Calculated properties

Q: What does r2SCAN+D3(BJ) give for Si_Ge in chalcopyrite MgGeAs₂ (1 in 8) (remark: doubtful: it includes the strain energy of another functional's geometry)?
A: The energy of substitution is -0.25 eV.

Task: estimate the DFT-r2SCAN result for I_Cl in AmOCl (No. 129) (1 in 8) (remark: doubtful: it relaxed to a cell whose proportions differ from the given one's by over 8%).
Answer: energy of substitution 1.62 eV

Task: estimate the DFT-r2SCAN result for Fe_Mn (site 1 of 2) in BiInMn₂O₆ (No. 146) (1 in 8).
Answer: energy of substitution 1.57 eV

Task: estimate the DFT-r2SCAN result for Ga_Zn in ZnAlPS (No. 160) (1 in 16) (remark: doubtful).
Answer: energy of substitution 1.83 eV

Task: estimate the r2SCAN+SOC result for Ag_Au in Nb₃Au (No. 123) (1 in 8) (remark: doubtful: it includes the strain energy of another functional's geometry).
Answer: energy of substitution 1.07 eV

Q: What does DFT-r2SCAN give for Se_N in Hf₃Zn₃N (No. 227) (1 in 4) (remark: doubtful)?
A: The energy of substitution is 3.54 eV.

Task: estimate the PET-OMat-S (machine-learned potential) result for P substituting for N in LaZrNO2 (Pnma) (1 in 8).
Answer: energy of substitution 2.13 eV

Q: What does DFT-HSE06 give for Cu_Au in CaAuGa₆ (No. 123) (1 in 4)?
A: The energy of substitution is 0.38 eV.